Computed values

| compound | space group | case | method | remark | result |
|---|---|---|---|---|---|
| La2Ge2Se | R-3m | +0.75% shear strain between [0001] and [11-20] | PET-OMat-S (machine-learned potential) | - | strain energy 0.190 meV/atom; shear stress component 0.303 GPa |
| Cu₂NiSc₃ | #65 | +3% (001) biaxial strain, out-of-plane dimension fixed | r²SCAN | doubtful: two programs disagree under PBEsol | strain energy 19.86 meV/atom |